Calculated properties

Within PBE, CsTeSeO6 [Imma] is found to have a density of electronic states g(E) within roughly 0.4 eV on either side of the Fermi level of 0.089 states/eV per atom.

V5B2Si T2 phase was studied in LDA, where its density of electronic states g(E) within roughly 0.4 eV on either side of the Fermi level equals 0.456 states/eV per atom.

HfNbB4 [Immm, orthorhombic] was studied in RPBE, where its density of electronic states g(E) within roughly 0.4 eV on either side of the Fermi level equals 0.259 states/eV per atom and its HfB2–NbB2 mixing energy (P6/mmm endmembers as reference) equals -6.666 meV atom⁻¹.

Se_Sb in ordered InP0.5Sb0.5 [R3m, rhombohedral] (sublattice concentration 1/7) was studied in PBEsol (remark: doubtful), where its density of electronic states g(E) within roughly 0.4 eV on either side of the Fermi level equals 0.120 states/eV per atom.

Within LDA, GeSi3C3Sn [P3m1] is found to have a density of electronic states g(E) within roughly 0.4 eV on either side of the Fermi level of 0.147 states/eV per atom.

Within rVV10, Sb substituting for Si (site 4 of 8) in ZrTi2TaSi8 [Pmm2] (12.5% Sb) is found to have a density of electronic states g(E) within roughly 0.4 eV on either side of the Fermi level of 0.479 states/eV per atom.

As_Te (next to 6 Ge) in Ge2SbAuTe5 [P3m1, trigonal] (sublattice concentration 1/20) was studied in PBE, where its density of electronic states g(E) within roughly 0.4 eV on either side of the Fermi level equals 0.505 states/eV per atom.

C_N (site 3 of 4) in Ti2NbN3 [Pmmm, orthorhombic] (dopant: C, 16.7%) was studied in r2SCAN, where its density of electronic states g(E) within roughly 0.4 eV on either side of the Fermi level equals 0.409 states/eV per atom.

Within PBE, a neutral Si-on-Co antisite in fluorite-type CoSi2 [Fm-3m] (24-atom cell) is found to have a density of electronic states g(E) within roughly 0.4 eV on either side of the Fermi level of 0.259 states/eV per atom.

Within SCAN, Hf2CSi [Imm2, orthorhombic] is found to have a density of electronic states g(E) within roughly 0.4 eV on either side of the Fermi level of 0.624 states/eV per atom.

Within PBEsol, neutral V_N (next to 1 Hf and 5 Ti) in ordered Hf0.2Ti0.8N [C2/m, monoclinic] (30 atoms/cell) is found to have a density of electronic states g(E) within roughly 0.4 eV on either side of the Fermi level of 0.409 states/eV per atom.

Within PBEsol, MnFeNi2 [P4/mmm, tetragonal] (remark: doubtful: it relaxed to a cell whose proportions differ from the given one's by over 8%) is found to have a density of electronic states g(E) within roughly 0.4 eV on either side of the Fermi level of 1.191 states/eV per atom, a spin polarization around the Fermi energy of 18.52 % and a highest spin magnetic moment among all atomic sites of 2.578 μB.

Ga_Ge (next to 1 Mo, 5 Si and 4 W) in WMoGe2Si2 [P4mm, tetragonal] (dopant: Ga, 25%) was studied in PBEsol, where its density of electronic states g(E) within roughly 0.4 eV on either side of the Fermi level equals 0.251 states/eV per atom.

Within PBEsol, a vanadium atom occupying a titanium lattice site (next to 3 C and 3 N) in Ti2HfCN2 [P3m1, trigonal] (dopant: V, 25%) is found to have a density of electronic states g(E) within roughly 0.4 eV on either side of the Fermi level of 0.383 states/eV per atom.

ordered Ta0.8Nb0.2C [R-3m, rhombohedral] was studied in LAK, where its density of electronic states g(E) within roughly 0.4 eV on either side of the Fermi level equals 0.302 states/eV per atom.

Within PBE, ordered Si0.5Ge0.25Sn0.25 [Cm, monoclinic] is found to have a density of electronic states g(E) within roughly 0.4 eV on either side of the Fermi level of 0.108 states/eV per atom.

Neutral V_C (site 1 of 3) in Si2CGe [Cm, monoclinic] (36 atoms/cell) was studied in LDA, where its density of electronic states g(E) within roughly 0.4 eV on either side of the Fermi level equals 0.140 states/eV per atom.

Within PBEsol, ordered Si0.5Ge0.375Sn0.125 [P3m1, trigonal] is found to have a density of electronic states g(E) within roughly 0.4 eV on either side of the Fermi level of 0.102 states/eV per atom.

ordered Zr0.4Ti0.6N [R-3m, rhombohedral] was studied in r2SCAN+D3(BJ), where its density of electronic states g(E) within roughly 0.4 eV on either side of the Fermi level equals 0.375 states/eV per atom.

Within optB88-vdW, Br_Te in SnPtS2Te2 [P2/m, monoclinic] (dopant: Br, 12.5%) is found to have a density of electronic states g(E) within roughly 0.4 eV on either side of the Fermi level of 0.315 states/eV per atom.

Within LDA, neutral V_W in NbWTe4 [P-6m2, hexagonal] (24 atoms/cell) is found to have a density of electronic states g(E) within roughly 0.4 eV on either side of the Fermi level of 0.720 states/eV per atom.

ordered Y5Ge1.5Si1.5 [P-62m, hexagonal] was studied in PBEsol, where its density of electronic states g(E) within roughly 0.4 eV on either side of the Fermi level equals 0.667 states/eV per atom.

Within LDA, Sb_Te (site 3 of 4) in monoclinic MoTe2 (sublattice concentration 1/16) is found to have a density of electronic states g(E) within roughly 0.4 eV on either side of the Fermi level of 0.360 states/eV per atom.

Within PBE+SOC, Sb substituting for As (next to 3 Hf and 3 Zr) in HfZrAs2 [P-6m2] (25% Sb) is found to have a density of electronic states g(E) within roughly 0.4 eV on either side of the Fermi level of 0.505 states/eV per atom.